- RhSi (Pnma), nitrogen trapped by the rhodium vacancy: PBEsol on rescaled r2SCAN geometries (remark: not checked against measurements) log₁₀(N_vac/N_host) for a trapped N fraction of 0.5 at T = 100 °C -28.5, log₁₀(N_vac/N_host) for a trapped N fraction of 0.5 at T = 400 °C -15.9, log₁₀(N_vac/N_host) for a trapped N fraction of 0.5 at T = 800 °C -10.1
- IrSi (Pnma), nitrogen trapped by the silicon vacancy: r2SCAN+rVV10 on rescaled r2SCAN geometries (remark: not checked against measurements) log₁₀(N_vac/N_host) for a trapped N fraction of 0.5 at T = 100 °C -15.9, log₁₀(N_vac/N_host) for a trapped N fraction of 0.5 at T = 400 °C -9.1, log₁₀(N_vac/N_host) for a trapped N fraction of 0.5 at T = 800 °C -6.0
- Pd2Si (P-62m), N trapped at a vacancy of Si, the lowest of the inequivalent Si sites: r2SCAN+rVV10 on rescaled r2SCAN geometries (remark: not checked against measurements; the whole cell distorts, so it may depend much on the cell's size) log₁₀(N_vac/N_host) for a trapped N fraction of 0.5 at T = 100 °C -9.3, log₁₀(N_vac/N_host) for a trapped N fraction of 0.5 at T = 400 °C -5.4, log₁₀(N_vac/N_host) for a trapped N fraction of 0.5 at T = 800 °C -3.6
- Ir (Fm-3m), N at a vacancy trap site: PBEsol on rescaled r2SCAN geometries (remark: not checked against measurements) log₁₀(N_vac/N_host) for a trapped N fraction of 0.5 at T = 100 °C -14.7, log₁₀(N_vac/N_host) for a trapped N fraction of 0.5 at T = 400 °C -8.6, log₁₀(N_vac/N_host) for a trapped N fraction of 0.5 at T = 800 °C -5.8